compound & symmetry & theory & volume [Å³ per atom] \\
\hline
RuTl$_{2}$LiCl$_{6}$ & P$\bar{3}$m1, #164 & r2SCAN+rVV10 & 23.8 \\
ZnAu$_{2}$NiBa$_{8}$ & P2/m, #10 & DFT-r2SCAN & 48.4 \\
GeTe$_{2}$ & Ibam, #72 & r2SCAN+rVV10 & 34.6 \\
YNa$_{2}$Cl$_{5}$ & Cmcm, #63 & r2SCAN+rVV10 & 29.2 \\
Pt$_{5}$RhW$_{2}$ & Amm2, #38 & DFT-r2SCAN & 15.1 \\
GaRh$_{7}$ & Fm$\bar{3}$m, #225 & DFT-r2SCAN & 13.7 \\
Tc$_{3}$Se$_{4}$Cl & P$\bar{1}$, #2 & r2SCAN+rVV10 & 21.9 \\
PtRuLa$_{3}$ & Pnma, #62 & DFT-r2SCAN & 26.9 \\